Formula, Case, Method, Remark, Specific surface energy [J/m^2]
B20 SnRh(001) slab, 5.1 Å thick layer, optB88-vdW, doubtful: it includes the strain energy of another functional's geometry, 0.86